DFT results

| compound | space group | functional | electron effective mass [m_e] |
|---|---|---|---|
| vacancy-ordered double perovskite Cs2TeCl6 | Fm-3m, #225 | DFT (r2SCAN) | 0.63 |